crystal & space group & functional & computed largest gap near E$_F$ [eV] & computed occupied-unoccupied gap [eV] \\
\hline
Ba2SiSe4 & P21/m & DD-RSH-CAM & 3.863 & 3.863 \\
orthorhombic Cd$_3$S$_4$TeZn$_2$ & Imm2, #44 & LDA & 0.350 & 0.350 \\